Simulation summary

## BaMgSbF7 (P21/c)
r2SCAN results
nearest neighbours (Mg–F): 1.92 Å
nearest neighbours (Sb–F): 2.06 Å
nearest neighbours (Ba–F): 2.59 Å

## Sr3Ga3Ge2SbO14 (P321)
r2SCAN results
bulk modulus: 107 GPa

## Ba3PbZr2O9 (P-3m1)
r2SCAN results
mean electron mass: 0.75 electron masses

## Cs2TaNiS4 (Fddd)
r2SCAN+rVV10 shifted to the HSE06 gap results
computed onset above band gap: 0.00 eV
onset of direct absorption at 10 per μm: 4.25 eV
direct absorption at 589 nm: 0.00 per μm
efficiency of an ideal solar cell 0.5 μm thick by direct absorption: 9.2 %